Calculated properties

When the reaction CH3CH(CH3)OH* → CH3CH(CH3)O* + H* on Ir(111) precovered with 1.9 hfac per nm² (1.61 nm² cell, hfac: hexafluoroacetylacetonate) is calculated with rev-vdW-DF2 (remark: this method missed its lab check on clean surfaces' barriers; the clean surface's cell may differ in width), the transition-state destabilization relative to the clean surface, both energies referenced to the gas (positive = less stable) is 0.03 eV. When the band of the rock of CH3 bonded to N (mixed with the antisymmetric deformation of CH3 bonded to N; the highest in wavenumber of 3 such; one mode per cell) at the reacting site after the step Si-H* + Mo(NtBu)2(NMe2)2 → Si-Mo(NtBu)2(NMe2)* + HNMe2 on hydrogen-terminated silicon (100)-(2×1) with one hydrogen atom at each end of every dimer (1.2 nm² cell) is calculated with GGA-PBEsol (remark: the product may have lower forms), the harm. freq. is 1224 cm^-1. When a recoiling O atom in InGaZnO4 (layered, Ga/Zn-ordered structure, axes b < a < c, bonded to 2 Ga and 2 Zn, 182-atom cell at 0 K, kicked along [0.39 -1 -0.17], 62° from pointing at a bonded neighbour, on a line that passes 0.5 Å from the O atom 4.2 Å ahead, one trajectory after a recoil of 14.3 eV) is calculated with r²SCAN molecular dynamics, the final PKA displacement is 3.9 Å. When the exchange reaction NiCl2(g) + GeH4(g) → NiHCl(g) + GeH3Cl(g) is calculated with ωB97X-D3(BJ), the length of the reacting Ni–Cl bond in the first reactant is 2.07 Å, the BO_Mayer(Ni–Cl) of the reacting bond in reactant 1 is 1.15, the Ni Hirshfeld charge (first reactant) is 0.41 e, the Ge–H bond length (reacting bond, second reactant) is 1.53 Å, the Mayer bond index for the Ge-H bond that reacts in the second reactant is 0.96 and the Hirshfeld (stockholder) charge of germanium in the second reactant is 0.24 e. We ran GGA-PBEsol on the band of the antisymmetric deformation of CH3 bonded to In (4 modes per cell) at the reacting site after the step Hf-O-H* + InMe3 → Hf-O-InMe2* + CH4 (earlier: HfCl4 binds at O-H and loses Cl as HCl, then H2O replaces the grafted group's Cl with OH, releasing HCl (three times)) on α-cristobalite SiO2(101) slab bearing 4.9 single silanols (≡Si-OH) per square nanometer of surface (1.6 nm² cell) (remark: not checked against measurements; noisy force constants; the product may have lower forms; rough, from few k-points) and found that its IR band intensity per simulation cell (sum over both field directions parallel to the surface) is 3.9 km/mol. When the aqueous-phase hydrolysis of the In-N linkage by H3O⁺ in the In(OH)2(H2O)-NHIn(OH)2(H2O) cluster representing InN (3 further explicit waters, etchant at 1 mol/L, hydrolysis) is calculated with LC-ωPBE-D3(BJ)/SMD//B3LYP-D4 (remark: this method missed its lab check; the change with temperature is unreliable; the metal has fewer neighbors than in many solids, so may react far more easily than its film; the metal may hold too few waters; ωB97M-V's barriers on metals are below measured ones; forms with a further bridge, which can be much lower, were left out), the per-bond log10 TST rate (rate in s⁻¹) for 1 M etchant at T = 80 °C is 0.6 and the per-bond log10 TST rate (rate in s⁻¹) for 1 M etchant at T = 160 °C is 3.0. When the Si-N pair (Si on Ru's site and interstitial N) in Ru (space group P63/mmc) (96-site supercell, 3.39 Å apart, sharing 3 host neighbours, N beside 6 Ru) is calculated with r²SCAN, the d_min(N-Ru) is 1.99 Å. We ran optB88-vdW//rev-vdW-DF2 on the elementary step Pt(CH2CHCH2)* + * → Pt* + CH2CHCH2* on Pt(111) (remark: the same calculation in rev-vdW-DF2 missed its lab check) and found that its activation energy (E_a) relative to the adsorbed reactant state is 0.77 eV. We ran r²SCAN on an O atom (bonded to 2 In, 1 Ga and 1 Zn at 1.89 to 2.25 Å) in amorphous indium gallium zinc oxide with an atomic ratio of In:Ga:Zn = 2:1:3 (defect-free, quenched sample 4) (remark: such values missed their lab check; a learned potential made the glass) and found that its ¹⁷O NMR quadrupolar coupling parameter C_Q is -4.11 MHz and its electric-field-gradient (EFG) asymmetry η is 0.51. When Al_Si–P_Si in zircon-type HfSiO4 (charge -1, spin 1/2, about C1 symmetry, nucleus: O with 1 P at 1.68 Å and 2 Hf at 2.12 to 2.20 Å, 1.68 Å from the atom with the most spin) is calculated with r²SCAN on HSE06 geometries (remark: this charge is never the stable one), the e²qQ/h for ¹⁷O is -4.14 MHz and the ∫(ρ↑ − ρ↓) dV over the atom's Voronoi cell is 0.167 electrons. We ran transition-state theory with Eckart tunneling on CCSD(T)//ωB97X-D3(BJ) (ωB97X-V for some structures) on the gas-phase insertion pathway from RuCl2(CO)3 + SiCl2 to Ru(SiCl3)Cl(CO)3 (remark: the same calculation in ωB97M-V missed its lab check on rates; in ωB97M-V at 300 °C it's limited by collisions, so only an upper bound; overstated, as the saddle lies below the reactants; may be far slower at low pressure; its basis overbinds saddles with such heavy atoms, so the barrier is probably too low) and found that its decadic logarithm of the reaction rate constant in cm³ per molecule per second at 100 °C in the high-pressure limit is -9.6, its decadic logarithm of the reaction rate constant in cm³ per molecule per second at 200 °C in the high-pressure limit is -9.5, its decadic logarithm of the reaction rate constant in cm³ per molecule per second at 300 °C in the high-pressure limit is -9.5 and its decadic logarithm of the reaction rate constant in cm³ per molecule per second at 400 °C in the high-pressure limit is -9.5. When an unsupported (111) film with a thickness of 0.71 nm, made of cubic Au (space group Fm-3m) (3 atomic layers, with 6.8 N atoms/nm² adsorbed in an ordered layer on the top face) is calculated with PBEsol on rescaled r²SCAN geometries (remark: not checked against measurements), the adsorption energy per N atom relative to ½ N2 (negative = bound, no ZPE) is 2.45 eV.